{"formula": "β-gallium(III) oxide", "sg": "C2/m", "case": "Ga vacancy defect next to N replacing O, charge +3, spin 1/2, on the Ga site with 4 O at a mean 1.84 Å and the O site with 3 Ga at a mean 1.91 Å, about Cs symmetry, nucleus: Ga with 5 O at 1.89 to 2.03 Å, 3.27 Å from the atom with the most spin, mean of 2 alike", "xc": "PBEsol on HSE06 geometries", "remark": "the isotropic part lacks core polarization", "isotropic hf interaction constant a of ⁶⁹Ga [MHz]": 26.8, "Ga-69 dipolar hyperfine constant A_dip (A∥ = A_iso + 2A_dip) [MHz]": 1.54}
{"formula": "α-gallium nitride", "case": "N vacancy defect next to Fe replacing Ga, charge +2, spin 2, about Cs symmetry, nucleus: Ga with 3 N at 1.87 to 1.88 Å, 3.66 Å from the atom with the most spin", "xc": "HSE06", "remark": "the isotropic part lacks core polarization", "isotropic hf interaction constant a of ⁶⁹Ga [MHz]": 4.30, "Ga-69 dipolar hyperfine constant A_dip (A∥ = A_iso + 2A_dip) [MHz]": -1.02}
{"formula": "InGaZnO4", "sg": "P2/m", "case": "interstitial H next to interstitial O, Ga and Zn ordered in rows, charge 0, spin 1/2, about C1 symmetry, nucleus: Ga with 5 O at 1.84 to 2.17 Å, 3.58 Å from the atom with the most spin", "xc": "PBEsol on HSE06 geometries", "remark": "this charge is never the stable one; the isotropic part lacks core polarization", "isotropic hf interaction constant a of ⁶⁹Ga [MHz]": -15.0, "Ga-69 dipolar hyperfine constant A_dip (A∥ = A_iso + 2A_dip) [MHz]": 2.52}
{"formula": "zincblende gallium phosphide", "case": "P vacancy defect next to a Ga vacancy defect, charge +2, spin 1, about Cs symmetry, nucleus: Ga with 4 P at 2.35 to 2.37 Å, 4.43 Å from the atom with the most spin, mean of 2 alike", "xc": "PBEsol on HSE06 geometries", "remark": "the isotropic part lacks core polarization", "isotropic hf interaction constant a of ⁶⁹Ga [MHz]": -11.9, "Ga-69 dipolar hyperfine constant A_dip (A∥ = A_iso + 2A_dip) [MHz]": 0.97}
{"formula": "cubic gallium arsenide", "case": "antisite Ga on the As sublattice, charge +1, spin 3/2, about Td symmetry, nucleus: Ga with 3 As at 2.44 Å and 1 Ga at 2.56 Å, 2.56 Å from the atom with the most spin, mean of 4 alike", "xc": "DD-PBE0 on HSE06 geometries", "remark": "the ground state is unsure; the isotropic part lacks core polarization", "isotropic hf interaction constant a of ⁶⁹Ga [MHz]": 59.4, "Ga-69 dipolar hyperfine constant A_dip (A∥ = A_iso + 2A_dip) [MHz]": 19.0}